{"compound": "NH3 adsorbed on Si-terminated MnP-type RhSi(011) (axes b < a < c)", "method": "r2SCAN+rVV10//rev-vdW-DF2", "remark": "the same calculation in rev-vdW-DF2 missed its lab check on binding energies", "Gibbs adsorption energy within the harmonic approximation at 200 °C and 10 Pa [eV]": -0.16, "Gibbs adsorption energy within the harmonic approximation at 300 °C and 10 Pa [eV]": 0.06, "Gibbs adsorption energy within the harmonic approximation at 400 °C and 10 Pa [eV]": 0.28}
{"compound": "NbCl5 surface species on a NbSi2(10-12) slab with silicon termination", "method": "rev-vdW-DF2", "remark": "this method missed its lab check on binding energies", "Gibbs adsorption energy within the harmonic approximation at 200 °C and 10 Pa [eV]": -1.12, "Gibbs adsorption energy within the harmonic approximation at 300 °C and 10 Pa [eV]": -0.83, "Gibbs adsorption energy within the harmonic approximation at 400 °C and 10 Pa [eV]": -0.54}
{"compound": "MoO2Cl adsorbed on Si-terminated Mo5Si3(110)", "method": "optB88-vdW//rev-vdW-DF2", "remark": "the same calculation in rev-vdW-DF2 missed its lab check on binding energies", "Gibbs adsorption energy within the harmonic approximation at 200 °C and 10 Pa [eV]": -2.48, "Gibbs adsorption energy within the harmonic approximation at 300 °C and 10 Pa [eV]": -2.17, "Gibbs adsorption energy within the harmonic approximation at 400 °C and 10 Pa [eV]": -1.86}
{"compound": "MoI4 on Si-terminated hexagonal MoSi2(10-11)", "method": "RPBE//rev-vdW-DF2", "remark": "the same calculation in rev-vdW-DF2 missed its lab check on binding energies; the surface itself rearranges", "Gibbs adsorption energy within the harmonic approximation at 200 °C and 10 Pa [eV]": 0.02, "Gibbs adsorption energy within the harmonic approximation at 300 °C and 10 Pa [eV]": 0.33, "Gibbs adsorption energy within the harmonic approximation at 400 °C and 10 Pa [eV]": 0.63}
{"compound": "AlH2(CH3) adsorbed on Al/Ni-terminated NiAl(110)", "method": "rev-vdW-DF2", "remark": "this method missed its lab check on binding energies", "Gibbs adsorption energy within the harmonic approximation at 200 °C and 10 Pa [eV]": -0.84, "Gibbs adsorption energy within the harmonic approximation at 300 °C and 10 Pa [eV]": -0.58, "Gibbs adsorption energy within the harmonic approximation at 400 °C and 10 Pa [eV]": -0.32}
{"compound": "MoOCl4 adsorbed on Mo(110)", "method": "rev-vdW-DF2", "remark": "this method missed its lab check on binding energies; some starts fell apart, so it may be short-lived", "Gibbs adsorption energy within the harmonic approximation at 200 °C and 10 Pa [eV]": -4.72, "Gibbs adsorption energy within the harmonic approximation at 300 °C and 10 Pa [eV]": -4.45, "Gibbs adsorption energy within the harmonic approximation at 400 °C and 10 Pa [eV]": -4.18}
{"compound": "CH3CN on Ni(111)", "method": "optB88-vdW//rev-vdW-DF2", "remark": "the same calculation in rev-vdW-DF2 missed its lab check on binding energies", "Gibbs adsorption energy within the harmonic approximation at 200 °C and 10 Pa [eV]": -0.23, "Gibbs adsorption energy within the harmonic approximation at 300 °C and 10 Pa [eV]": 0.03, "Gibbs adsorption energy within the harmonic approximation at 400 °C and 10 Pa [eV]": 0.28}
{"compound": "Al(CH2CHCH2)I2 on Al/Co-terminated CoAl(110)", "method": "r2SCAN+rVV10//rev-vdW-DF2", "remark": "the same calculation in rev-vdW-DF2 missed its lab check on binding energies; an adsorbate has partly split; close to its periodic image, so may depend on the cell's size; some starts fell apart, so it may be short-lived; the slab's lower magnetic state isn't used", "Gibbs adsorption energy within the harmonic approximation at 200 °C and 10 Pa [eV]": -2.59, "Gibbs adsorption energy within the harmonic approximation at 300 °C and 10 Pa [eV]": -2.27, "Gibbs adsorption energy within the harmonic approximation at 400 °C and 10 Pa [eV]": -1.95}